Computed values

At the r2SCAN+D3(BJ)-ATM level, SrCaMgTeO<sub>6</sub> (Cm) (remark: doubtful: the cell and its end members may not have kept one structure) shows a mixing energy relative to Sr<sub>2</sub>MgTeO<sub>6</sub> and Ca<sub>2</sub>MgTeO<sub>6</sub> in the C2/m structure of 10.08 meV/atom.